Task: estimate the r²SCAN result for the (11-20) face of MgZn3Se3Te (space group #156) (d_slab = 8.2 Å).
Answer: γ_surf 0.34 J/m^2

Q: What does PET-OMat-S (machine-learned potential) give for Y3Se2 (space group R-3c)?
A: The average volume per atom is 27.4 Å³/atom.

Task: estimate the GGA-PBEsol result for Mg4HfZr3Cu3AgIn4 (space group #160).
Answer: average volume per atom 18.9 Å³/atom

Q: What does r²SCAN give for a neutral V_N center (next to 1 Mg and 5 Sc) in MgSc6HfN8 (space group #12) (supercell of 48 atoms)?
A: The computed largest gap near EF is 0.717 eV and the computed HOMO-LUMO gap is 0.000 eV.

Q: What does SevenNet-0 (machine-learned potential) give for a neutral V_Ga center (10-fold site) in MnFe6Ga6 (space group #71) (26-atom supercell, referenced to the pure elements)?
A: The energy of formation is 1.08 eV.

Task: estimate the HSE result for a neutral F vacancy (site 1 of 2) in K5F4Cl (space group R-3m) (40-atom cell).
Answer: computed largest gap near EF 4.161 eV, computed HOMO-LUMO gap 0.951 eV, total spin magnetic moment of the cell 1 μB and maximum atom-resolved spin moment 0.021 μB

Task: estimate the r2SCAN+D3(BJ)-ATM result for a neutral V_P center (3-fold site) in SrP4 (space group #14) (supercell of 30 atoms).
Answer: computed largest gap near EF 0.583 eV and computed HOMO-LUMO gap 0.583 eV

Task: estimate the r²SCAN result for the (11-20) face of ZrTiNi2Ge2 (space group #160) (d_slab = 8.1 Å).
Answer: nearest-neighbor distance averaged over all atoms 2.396 Å, film thickness measured between the outermost atomic centers 6.189 Å and min. internuclear distance 2.344 Å

Task: estimate the r²SCAN result for Mo12SnPb3 (space group Fm-3).
Answer: formation energy from the elements 0.33 eV per atom

Q: What does HSE give for a neutral Al_In center in Sc5In2AlN8 (space group #21) (supercell of 48 atoms)?
A: The computed largest gap near EF is 2.149 eV and the computed HOMO-LUMO gap is 2.149 eV.

Q: What does r²SCAN give for a Ga_Ni center in MgRh2NiN (space group #123) (substitution level 1/6)?
A: The DOS within ~0.4 eV of EF is 0.511 states/eV per atom.

Q: What does HSEsol give for YSc2Pd3 (space group #123)?
A: The DOS within ~0.2 eV of EF is 0.506 states/eV per atom.

Q: What does r2SCAN+D3(BJ) give for the (1 1 0) face of K2YO6I (space group #225) (d_slab = 11.6 Å)?
A: The γ_surf is 1.49 J/m^2.

Task: estimate the rVV10 result for a neutral Sn_Hf center (site 2 of 2) in Hf2ZrSnSe8 (space group #10) (supercell of 24 atoms).
Answer: DOS within ~0.4 eV of EF 0.314 states/eV per atom

Q: What does r2SCAN+D4 give for a neutral V_S center (site 4 of 5) in CdZn5S5Se (space group #8) (36-atom supercell, referenced to the pure elements)?
A: The energy of formation is 4.20 eV.

Q: What does GGA-PBEsol give for a neutral Y_Fe center in Y2Fe3Al (space group #194) (supercell of 36 atoms)?
A: The average displacement of first-nearest-neighbor atoms away from the defect site is 0.143 Å and the largest host-atom relaxation distance is 0.316 Å.

Q: What does HSE give for the (100) surface of GdCuO3 (space group Pnma) (12.5 Å film)?
A: The electron affinity (EA) is 5.21 eV.

Q: What does optB88-vdW give for a free-standing 2D crystal of HfPt2S6 (space group #148) (1 layer thick)?
A: The computed band gap is 1.62 eV.

Q: What does r²SCAN give for a neutral V_Cu center in Cu2PtC6N8H6 (space group #164) (supercell of 69 atoms)?
A: The total spin magnetic moment of the cell is 1 μB and the maximum atom-resolved spin moment is 0.193 μB.

Q: What does r2SCAN+D4 give for the (11-20) face of Ca2LuSbO6 (space group #148) (d_slab = 8.6 Å) (remark: doubtful: it includes the strain energy of another functional's geometry)?
A: The γ_surf is 1.49 J/m^2.

Task: estimate the r²SCAN result for Na substituting for Ag in Ti2Ag (space group I4/mmm) (11.1% Na).
Answer: DOS within ~0.4 eV of EF 0.788 states/eV per atom

Q: What does r²SCAN give for Lu substituting for La (site 3 of 3) in La4Cu4O4SSe3 (space group P4mm) (1 in 8)?
A: The computed largest gap near EF is 1.876 eV and the computed HOMO-LUMO gap is 1.876 eV.

Q: What does optB88-vdW give for the (100) surface of LaZnRhGe2 (space group I-4m2) (4.2 Å film) (remark: doubtful)?
A: The DOS within ~0.2 eV of EF is 0.641 states/eV per atom.

Task: estimate the HSE result for HfRu2Ge (space group #225).
Answer: DOS within ~0.4 eV of EF 0.047 states/eV per atom